At the DFT-r2SCAN level, Ca16PdSi7O32 (space group Cm, monoclinic) shows a G-modulus of 49 GPa and a Young's modulus of 125 GPa.

According to r2SCAN+rVV10, Cd2SiCAs4 (space group I-4) has a G-modulus of 35 GPa and a Young's modulus of 92 GPa.

According to DFT-r2SCAN, CaPt3Ga2 (space group P6/mmm) has a G-modulus of 74 GPa and a Young's modulus of 191 GPa.

At the DFT-r2SCAN level, Mg3Pt2Al (space group Fd-3m) shows a G-modulus of 56 GPa and a Young's modulus of 143 GPa.

According to DFT-r2SCAN, Fe14CoGa (space group Cmmm, orthorhombic) has a G-modulus of 78 GPa and a Young's modulus of 204 GPa.

At the r2SCAN+U level, RaV4O8 (space group C2/m, monoclinic) shows a G-modulus of 33 GPa and a Young's modulus of 86 GPa.

According to r2SCAN+rVV10, Ca3WO6 (space group P21/c, monoclinic) has a G-modulus of 71 GPa and a Young's modulus of 182 GPa.

At the DFT-r2SCAN level, MnPt5In (space group P4/mmm, tetragonal) shows a G-modulus of 69 GPa and a Young's modulus of 183 GPa.